Computed values

With HISS, we obtain for the (110) face of Mg5Pd4Ni in P4/mmm (8.5 Å thick layer) an electron work function of 3.94 eV.
With r²SCAN, we obtain for a thin (100)-oriented layer of Ba2Ag (thickness ~12 Å, Zn replacing the outermost Ag atoms) an electron work function of 2.67 eV.
Calculations on the (010) surface of La5CoAu2 in Pbam (18.6 Å film) with r²SCAN yield an electron work function of 2.65 eV.
Calculations on a thin (110)-oriented layer of TaPd2Zn (film thickness ~8 Å) with HSE yield an electron work function of 4.40 eV.
Calculations on a (110) film of PtAu3 (about 8 Å thick ({100} on the underlying cubic axes), with Ag for the outermost Au) with r²SCAN yield an electron work function of 4.57 eV.
Calculations on the (11-20) face of PtAg2Cu3 in R3m (5.4 Å thick layer) with HSE yield an electron work function of 4.31 eV.
With r2SCAN-L, we obtain for the (110) surface of ScPtGaAl in Cmc21 (11.5 Å film) an electron work function of 3.32 eV.
Calculations on a (0001) film of MoRu2 (about 13 Å thick) with PBEsol+SOC yield an electron work function of 4.72 eV.
With GGA-PBEsol, we obtain for a thin (100)-oriented layer of Sc5SiSe4 (film thickness ~9 Å, {310}-oriented with respect to the parent cubic axes) an electron work function of 3.22 eV.
Calculations on the (110) face of MgRhCuSn in F-43m (6.7 Å thick layer) with HSE yield an electron work function of 4.33 eV.
Calculations on a sheet of Nb5Se2 in I4/mmm (2 layers) with HSE06+D3(BJ) yield an electron work function of 4.06 eV.
Calculations on the (11-20) face of Co2Ni2InSb in P-6m2 (8.5 Å thick layer) with GGA-PBEsol (remark: not the ground state) yield an electron work function of 4.63 eV.